Calculated properties

r²SCAN+rVV10 gives the band of the O-H stretch of weakly hydrogen-bonded OH bonded to Si (2 modes per cell) at the reacting site before the step O-H* + O-HfBr3* → (O)2HfBr2* + HBr (earlier: HfBr4 binds at O-H and loses Br as HBr) on amorphous SiO2 surface model (OH coverage = 4.1 nm⁻²) (1.5 nm² supercell) (remark: not checked against measurements; one small patch, and a learned potential made the glass) an out-of-plane IR intensity per cell of 260 km/mol. r²SCAN+rVV10 predicts that the band of the skeletal bend at CH bonded to two C and Ru (mixed with the antisymmetric Ru-C stretch of CH bonded to two C and Ru; the higher in wavenumber of 2 such; one mode per cell) at the reacting site after the step Ru(chd)(CO)3 → Ru(chd)(CO)2* + CO (chd = 1,3-cyclohexadiene) on β-Si3N4(0001) with NH2 and NH coverages of 6.0 and 6.0 nm⁻² (1.5 nm² supercell) (remark: not checked against measurements; the product may have lower forms) has an out-of-plane IR intensity per cell of 0.0 km/mol. rev-vdW-DF2 predicts that the band of the Ge-Si stretch of SiH3 bonded to Ge (mixed with the motion of the slab's own bonds; one mode per cell) at the reacting site after the step SiH3CH3(g) → SiH3* + CH3* (at the two atoms of one dimer (bare Si and bare Ge)) on otherwise H-passivated Si(001)-(2×1) surface (2.4 nm² supercell) (remark: not checked against measurements; the product may have lower forms; less sure, as it couples to atoms that were held) has an out-of-plane IR intensity per cell of 0.0 km/mol.